- GaInMgTe4 (I-4, no. 82): r²SCAN lattice thermal conductivity along the most conductive direction at 300 K (BTE, r2SCAN) 3.91 W/(m K)
- wollastonite-1A (monocalcium silicate): r²SCAN lattice thermal conductivity along the most conductive direction at 300 K (BTE, r2SCAN) 5.74 W/(m K)
- Al2GaN3 (Cm, no. 8): r²SCAN lattice thermal conductivity along the most conductive direction at 300 K (BTE, r2SCAN) 155.99 W/(m K)
- LiAlTe2 (I-42d): r²SCAN lattice thermal conductivity along the most conductive direction at 300 K (BTE, r2SCAN) 8.63 W/(m K), increase in κ_L from natural abundance to isotopically pure at 300 K in r2SCAN 4.35 %
- Ba2F18Zn7 (P-1, no. 2): r²SCAN lattice thermal conductivity along the most conductive direction at 300 K (BTE, r2SCAN) 1.95 W/(m K)
- GeSc2Te4 (R-3m, no. 166), temperature: 300: r²SCAN+rVV10 lattice thermal conductivity along the most conductive direction at 300 K (BTE, r2SCAN) 2.56 W/(m K), Tr(κ_L)/3 of the isotopically pure material at 300 K (BTE, r2SCAN functional) 1.98 W/(m K), proportion of heat-carrying phonon scattering due to four-phonon interactions in an r2SCAN BTE calculation at 300 K 15.0 %, phonon mean-free-path at a normalised accumulated thermal conductivity of 0.5 at 300 K (Peierls–Boltzmann equation, r²SCAN) 23.3 nm, lattice contribution to the thermal conductivity along a at 300 K (Boltzmann transport, r2SCAN functional) 2.56 W/(m K), lattice thermal conductivity along the b axis at 300 K (BTE, r2SCAN) 2.56 W/(m K)
- dolomite-type barium titanium borate: r²SCAN lattice thermal conductivity along the most conductive direction at 300 K (BTE, r2SCAN) 3.62 W/(m K)
- CuPt-ordered InGaP2 (R3m): r²SCAN lattice thermal conductivity along the most conductive direction at 300 K (BTE, r2SCAN) 45.66 W/(m K), increase in κ_L from natural abundance to isotopically pure at 300 K in r2SCAN 2.7 %
- ZrSnO4 (P2/c), temperature: 300: r²SCAN lattice thermal conductivity along the most conductive direction at 300 K (BTE, r2SCAN) 14.10 W/(m K), Tr(κ_L)/3 of the isotopically pure material at 300 K (BTE, r2SCAN functional) 12.58 W/(m K), proportion of heat-carrying phonon scattering due to four-phonon interactions in an r2SCAN BTE calculation at 300 K 2.7 %, phonon mean-free-path at a normalised accumulated thermal conductivity of 0.5 at 300 K (Peierls–Boltzmann equation, r²SCAN) 46.8 nm, lattice contribution to the thermal conductivity along a at 300 K (Boltzmann transport, r2SCAN functional) 13.82 W/(m K), lattice thermal conductivity along the b axis at 300 K (BTE, r2SCAN) 10.00 W/(m K)
- AgCuGaInTe4 (I-4, no. 82): r²SCAN lattice thermal conductivity along the most conductive direction at 300 K (BTE, r2SCAN) 3.70 W/(m K), increase in κ_L from natural abundance to isotopically pure at 300 K in r2SCAN 0.59 %
- CdMgSSe (Pna2_1, no. 33), temperature: 300: r²SCAN lattice thermal conductivity along the most conductive direction at 300 K (BTE, r2SCAN) 5.62 W/(m K), Tr(κ_L)/3 of the isotopically pure material at 300 K (BTE, r2SCAN functional) 5.37 W/(m K), proportion of heat-carrying phonon scattering due to four-phonon interactions in an r2SCAN BTE calculation at 300 K 14.5 %, phonon mean-free-path at a normalised accumulated thermal conductivity of 0.5 at 300 K (Peierls–Boltzmann equation, r²SCAN) 128.8 nm, lattice contribution to the thermal conductivity along a at 300 K (Boltzmann transport, r2SCAN functional) 5.07 W/(m K), lattice thermal conductivity along the b axis at 300 K (BTE, r2SCAN) 5.04 W/(m K)
- Al2SiTe (I-42d): r²SCAN+rVV10 lattice thermal conductivity along the most conductive direction at 300 K (BTE, r2SCAN) 16.66 W/(m K), increase in lattice thermal conductivity on isotopic purification at 300 K (dispersion-corrected r2SCAN) 5.06 %
- AgCuZnSiTe4 (I-4): r²SCAN+rVV10 lattice thermal conductivity along the most conductive direction at 300 K (BTE, r2SCAN) 2.97 W/(m K)
- As12Sn3Sr14 (R3, no. 146): r²SCAN+rVV10 lattice thermal conductivity along the most conductive direction at 300 K (BTE, r2SCAN) 1.02 W/(m K), increase in lattice thermal conductivity on isotopic purification at 300 K (dispersion-corrected r2SCAN) 0.1 %
- BeCd4S5 (I-4, no. 82): r²SCAN lattice thermal conductivity along the most conductive direction at 300 K (BTE, r2SCAN) 6.31 W/(m K)
- AlCu2InTe4 (I-42m, no. 121), temperature: 300: r²SCAN+rVV10 lattice thermal conductivity along the most conductive direction at 300 K (BTE, r2SCAN) 9.15 W/(m K), Tr(κ_L)/3 of the isotopically pure material at 300 K (BTE, r2SCAN functional) 8.78 W/(m K), proportion of heat-carrying phonon scattering due to four-phonon interactions in an r2SCAN BTE calculation at 300 K 17.0 %, phonon mean-free-path at a normalised accumulated thermal conductivity of 0.5 at 300 K (Peierls–Boltzmann equation, r²SCAN) 172.5 nm, lattice contribution to the thermal conductivity along a at 300 K (Boltzmann transport, r2SCAN functional) 9.15 W/(m K), lattice thermal conductivity along the b axis at 300 K (BTE, r2SCAN) 9.15 W/(m K)
- O2RbSc (P6_3/mmc, no. 194): r²SCAN lattice thermal conductivity along the most conductive direction at 300 K (BTE, r2SCAN) 9.99 W/(m K)
- AgMg2GaTe4 (Pmn21), temperature: 300: r²SCAN+rVV10 lattice thermal conductivity along the most conductive direction at 300 K (BTE, r2SCAN) 2.17 W/(m K), Tr(κ_L)/3 of the isotopically pure material at 300 K (BTE, r2SCAN functional) 2.01 W/(m K), proportion of heat-carrying phonon scattering due to four-phonon interactions in an r2SCAN BTE calculation at 300 K 23.3 %, phonon mean-free-path at a normalised accumulated thermal conductivity of 0.5 at 300 K (Peierls–Boltzmann equation, r²SCAN) 75.9 nm, lattice contribution to the thermal conductivity along a at 300 K (Boltzmann transport, r2SCAN functional) 1.94 W/(m K), lattice thermal conductivity along the b axis at 300 K (BTE, r2SCAN) 1.84 W/(m K)
- MgP4 (P21/c): r²SCAN lattice thermal conductivity along the most conductive direction at 300 K (BTE, r2SCAN) 9.18 W/(m K)
- As3Cd2Ge2P (C2, no. 5): r²SCAN lattice thermal conductivity along the most conductive direction at 300 K (BTE, r2SCAN) 7.35 W/(m K)
- CoLaN3 (P4bm, no. 100), temperature: 300: r²SCAN (remark: without scattering by electrons or spins; metallic, and in good metals electrons carry most of the heat; the lattice part leaves out scattering by electrons, so may be too high) lattice thermal conductivity along the most conductive direction at 300 K (BTE, r2SCAN) 3.49 W/(m K), Tr(κ_L)/3 of the isotopically pure material at 300 K (BTE, r2SCAN functional) 2.75 W/(m K), lattice contribution to the thermal conductivity along a at 300 K (Boltzmann transport, r2SCAN functional) 1.49 W/(m K), lattice thermal conductivity along the b axis at 300 K (BTE, r2SCAN) 3.27 W/(m K), c-axis phonon thermal conductivity κ_ph at T = 300 K (Boltzmann transport equation, r²SCAN meta-GGA) 3.49 W/(m K)
- zinc tungsten oxide (P2/c, no. 13): r²SCAN lattice thermal conductivity along the most conductive direction at 300 K (BTE, r2SCAN) 6.45 W/(m K)
- Th6PtC4 (C2/m), temperature: 300: r²SCAN+rVV10 (remark: without scattering by electrons; metallic, and in good metals electrons carry most of the heat; the lattice part leaves out scattering by electrons, so may be too high) lattice thermal conductivity along the most conductive direction at 300 K (BTE, r2SCAN) 1.55 W/(m K), Tr(κ_L)/3 of the isotopically pure material at 300 K (BTE, r2SCAN functional) 1.37 W/(m K), lattice contribution to the thermal conductivity along a at 300 K (Boltzmann transport, r2SCAN functional) 1.41 W/(m K), lattice thermal conductivity along the b axis at 300 K (BTE, r2SCAN) 1.16 W/(m K), c-axis phonon thermal conductivity κ_ph at T = 300 K (Boltzmann transport equation, r²SCAN meta-GGA) 1.47 W/(m K)
- NdOSbZn (P4/nmm, no. 129): r²SCAN lattice thermal conductivity along the most conductive direction at 300 K (BTE, r2SCAN) 4.13 W/(m K)